Calculated properties

According to DFT-r2SCAN, Co occupying Si sites at the coincidence-lattice interface of B20-structured CoSi(001) against Ti-terminated TiN(111) (most stable site, one antisite atom per 1.15 nm², matched at 6:15 surface cells, rotated by 0°, TiN strained by 1.5% and -2.4%) (remark: an idealized interface, with no sites tried inside the TiN; the host has moments that may be an artifact; the interface was relaxed in a higher electronic state) has a minimum Co-Ti separation at the Co antisite of 2.32 Å, a nearest-neighbour Co-Co distance of the antisite atom of 2.41 Å, a minimum Co-Si separation at the Co antisite of 2.43 Å, a QTAIM charge of the Co antisite atom of -0.52 e, a m_Co,antisite (Hirshfeld) of 1.33 Bohr magnetons and a Voronoi volume of the Co antisite of 11.8 Å3.